First-principles data

When the gas-phase protolysis HfH3(CH3O) + H2 → HfH4 + CH3OH is calculated with ωB97X-D3(BJ), the Hf-H distance (new bond, first product) is 1.85 angstrom, the MBO(Hf–H) for the new bond in the first product is 0.96, the Hirshfeld atomic charge of hafnium in product 1 is 0.76 e, the H–O internuclear separation for the new bond in the second-listed product is 0.96 angstrom and the Mayer bond index for the H-O bond formed in the second product is 0.98.